With DFT (PBE), we obtain for Pb3Ge3WO12 (R3) (+2% (0001) biaxial strain) (remark: doubtful) a hole mass (harmonic mean over directions) of 3.663 m_e.
With LAK, we obtain for Mg3Zn2O5 (R-3m) (at p = 8 GPa) a hole mass (harmonic mean over directions) of 1.259 m_e.
With DFT (PBEsol), we obtain for KLaSn2O6 (Amm2) (+2% (010) biaxial strain) (remark: doubtful) a hole mass (harmonic mean over directions) of 1.905 m_e.
Calculations on Ge3Si3N8 (Pm) (+1.5% biaxial strain in the (100) plane) with DFT (PBEsol) yield a hole mass (harmonic mean over directions) of 1.146 m_e, an energy relative to the unstrained cell of 6.058 meV/atom and a mean in-plane stress, positive in tension of 5.655 GPa.
With DFT (PBE), we obtain for GeSiO4 (P21) (+3% uniaxial deformation along [100], cell otherwise fixed) (remark: doubtful) a hole mass (harmonic mean over directions) of 2.886 m_e.
With revPBE, we obtain for Zn2Sc2O5 (P63/mmc) a hole mass (harmonic mean over directions) of 0.883 m_e.
Calculations on Sc2ZnSiO6 (P21/c) with DFT (PBEsol) (remark: doubtful) yield a hole mass (harmonic mean over directions) of 3.013 m_e.
Calculations on Na5AuO2S (P4/mmm) (-1.6% (001) biaxial strain) with DFT (PBE) yield a hole mass (harmonic mean over directions) of 1.481 m_e, an energy relative to the unstrained cell of 2.554 meV/atom and a mean in-plane stress, positive in tension of -1.183 GPa.
Calculations on K3GaSe3 (P21/c) (-1.5% (010) biaxial strain) with DFT (PBE) yield a hole mass (harmonic mean over directions) of 2.303 m_e, an energy relative to the unstrained cell of 1.718 meV/atom and a mean in-plane stress, positive in tension of -0.500 GPa.
Calculations on Zn2Sn2P3As (C2) (under biaxial strain of +2% in the (010) plane, other dimensions fixed) with DFT (PBEsol) yield a hole mass (harmonic mean over directions) of 0.093 m_e, an energy relative to the unstrained cell of 8.215 meV/atom and a mean in-plane stress, positive in tension of 2.888 GPa.
With DFT (r2SCAN), we obtain for MgZn2Te3 (Imm2) (+3% (001) biaxial strain) a hole mass (harmonic mean over directions) of 0.297 m_e, an energy relative to the unstrained cell of 8.919 meV/atom and a mean in-plane stress, positive in tension of 1.524 GPa.
With DFT (r2SCAN), we obtain for Tl2LiSbI6 (Fm-3m) (at the lattice parameters of Cs2LiSbI6) a hole mass (harmonic mean over directions) of 1.313 m_e.